Simulation summary

C15 Co₂Nb
functional: GGA-PBE
density of states within about 0.2 eV of the Fermi level: 1.618 states/eV per atom
spin polarisation near the Fermi level: -6.80 %
largest spin moment on one atom: 0.243 μB

R8 Ge (R-3), -1.5% biaxial strain in the (11-20) plane
functional: GGA-PBE
density of states within about 0.2 eV of the Fermi level: 0.127 states/eV per atom

NiCoPd₂ (P6̄m2), at the lattice parameters of Fe₂CoNi
functional: SCAN
density of states within about 0.2 eV of the Fermi level: 0.838 states/eV per atom
mean Fermi velocity: 4.316 10⁵ m/s
spin polarisation near the Fermi level: -68.69 %
largest spin moment on one atom: 1.977 μB

1T-platinum ditelluride
functional: rev-vdW-DF2
density of states within about 0.2 eV of the Fermi level: 0.431 states/eV per atom
mean Fermi velocity: 5.671 10⁵ m/s

WNbS₄ (Cm), under uniaxial strain of +1.6% in the [001] direction
functional: PBE+D3(BJ)
density of states within about 0.2 eV of the Fermi level: 0.446 states/eV per atom
energy relative to the unstrained cell: 2.511 meV/atom
uniaxial stress, positive in tension: 3.148 GPa

Cd₂Zr (Fd3̄m)
functional: LDA (VWN)
density of states within about 0.2 eV of the Fermi level: 1.391 states/eV per atom

Al₆NbTa (C2/m)
functional: GGA-PBEsol
density of states within about 0.2 eV of the Fermi level: 0.131 states/eV per atom

ZrTaNb2N4 (P3m1)
functional: LDA
density of states within about 0.2 eV of the Fermi level: 0.203 states/eV per atom